Calculations on a surface Mg atom (bonded to 5 O; 2.2 Å below the adsorbate-free surface's top heavy atom) beside reacted NF3 (split into FN (on Mg and O) and 2 × F (on Mg)) on bare MgO(100) (coverage 0.71 per nm²) with r2SCAN+rVV10 (remark: other products may be lower) yield a minimum bond distance r$_{min}$(Mg–O) of 2.00 angstrom and a maximum Mg–O bond length of 2.07 angstrom.